First-principles data

[DFT-r2SCAN] tetragonal LaPt2SiSn in P4/nmm, No. 129: reflectivity (450 nm) = 42 %, reflectivity (550 nm) = 50 %, reflectivity (633 nm) = 54 %, reflectivity (650 nm) = 54 %
[DFT-r2SCAN] tetragonal Pt4Sc2Si3Zn in P-4m2, No. 115: reflectivity (450 nm) = 43 %, reflectivity (550 nm) = 46 %, reflectivity (633 nm) = 51 %, reflectivity (650 nm) = 52 %
[r2SCAN+rVV10] rhombohedral IReTh in R-3m, No. 166: reflectivity (450 nm) = 31 %, reflectivity (550 nm) = 38 %, reflectivity (633 nm) = 38 %, reflectivity (650 nm) = 37 %
[DFT-r2SCAN] orthorhombic AgN2Ti4 in Cmcm, No. 63: reflectivity (450 nm) = 49 %, reflectivity (550 nm) = 51 %, reflectivity (633 nm) = 53 %, reflectivity (650 nm) = 53 %
[DFT-r2SCAN] tetragonal Mn5Nb4Ti in P4/mmm, No. 123: reflectivity (450 nm) = 63 %, reflectivity (550 nm) = 64 %, reflectivity (633 nm) = 62 %, reflectivity (650 nm) = 62 %
[DFT-r2SCAN] rhombohedral Al7Pd2Sc3 in R-3m, No. 166: reflectivity (450 nm) = 51 %, reflectivity (550 nm) = 52 %, reflectivity (633 nm) = 52 %, reflectivity (650 nm) = 52 %
[DFT-r2SCAN] CrNi9Zn2 in P4/mmm: reflectivity (450 nm) = 62 %, reflectivity (550 nm) = 70 %, reflectivity (633 nm) = 73 %, reflectivity (650 nm) = 73 %
[DFT-r2SCAN] orthorhombic Ba2Ga2Sn2Sr in Immm, No. 71: reflectivity (450 nm) = 47 %, reflectivity (550 nm) = 48 %, reflectivity (633 nm) = 43 %, reflectivity (650 nm) = 43 %
[DFT-r2SCAN] orthorhombic Nb2RuZr in Immm, No. 71: reflectivity (450 nm) = 59 %, reflectivity (550 nm) = 61 %, reflectivity (633 nm) = 62 %, reflectivity (650 nm) = 63 %
[r2SCAN+rVV10] tetragonal BaBi2Pd2 in P4/nmm, No. 129: reflectivity (450 nm) = 36 %, reflectivity (550 nm) = 34 %, reflectivity (633 nm) = 56 %, reflectivity (650 nm) = 58 %
[DFT-r2SCAN] monoclinic Mo3Ta2Ti2 in C2/m, No. 12: reflectivity (450 nm) = 54 %, reflectivity (550 nm) = 55 %, reflectivity (633 nm) = 58 %, reflectivity (650 nm) = 59 %
[DFT-r2SCAN] orthorhombic B4MoTaW2 in Pmm2, No. 25: reflectivity (450 nm) = 51 %, reflectivity (550 nm) = 54 %, reflectivity (633 nm) = 57 %, reflectivity (650 nm) = 59 %
[DFT-r2SCAN] monoclinic Ba2Ga3Mg in Cm, No. 8: reflectivity (450 nm) = 59 %, reflectivity (550 nm) = 56 %, reflectivity (633 nm) = 53 %, reflectivity (650 nm) = 53 %
[DFT-r2SCAN] CuZnAl4 in I41/amd: reflectivity (450 nm) = 76 %, reflectivity (550 nm) = 57 %, reflectivity (633 nm) = 43 %, reflectivity (650 nm) = 41 %
[DFT-r2SCAN] tetragonal CuFeO in P4/nmm, No. 129: reflectivity (450 nm) = 49 %, reflectivity (550 nm) = 40 %, reflectivity (633 nm) = 48 %, reflectivity (650 nm) = 52 %
[DFT-r2SCAN] rhombohedral Al4GaNi2 in R-3m, No. 166: reflectivity (450 nm) = 43 %, reflectivity (550 nm) = 45 %, reflectivity (633 nm) = 61 %, reflectivity (650 nm) = 65 %
[DFT-r2SCAN] orthorhombic B6Co2Mg in Immm, No. 71: reflectivity (450 nm) = 38 %, reflectivity (550 nm) = 45 %, reflectivity (633 nm) = 53 %, reflectivity (650 nm) = 54 %
[DFT-r2SCAN] tetragonal Rh3Sc2Ti in P4/mmm, No. 123: reflectivity (450 nm) = 41 %, reflectivity (550 nm) = 39 %, reflectivity (633 nm) = 49 %, reflectivity (650 nm) = 51 %
[DFT-r2SCAN] Pd2ZnAl6 in C2/m: reflectivity (450 nm) = 64 %, reflectivity (550 nm) = 73 %, reflectivity (633 nm) = 76 %, reflectivity (650 nm) = 76 %
[DFT-r2SCAN] orthorhombic LaPt2Zn5 in Immm, No. 71: reflectivity (450 nm) = 60 %, reflectivity (550 nm) = 69 %, reflectivity (633 nm) = 73 %, reflectivity (650 nm) = 74 %
[DFT-r2SCAN] orthorhombic NiPtZn2 in Pmmn, No. 59: reflectivity (450 nm) = 54 %, reflectivity (550 nm) = 57 %, reflectivity (633 nm) = 56 %, reflectivity (650 nm) = 55 %
[DFT-r2SCAN] Zr3Ni2 in P4/mbm: reflectivity (450 nm) = 50 %, reflectivity (550 nm) = 59 %, reflectivity (633 nm) = 60 %, reflectivity (650 nm) = 61 %
[DFT-r2SCAN] Mg2PdAu2 in C2/m: reflectivity (450 nm) = 55 %, reflectivity (550 nm) = 70 %, reflectivity (633 nm) = 74 %, reflectivity (650 nm) = 75 %
[DFT-r2SCAN] tetragonal AlCuGa2Y in I-4m2, No. 119: reflectivity (450 nm) = 53 %, reflectivity (550 nm) = 51 %, reflectivity (633 nm) = 56 %, reflectivity (650 nm) = 58 %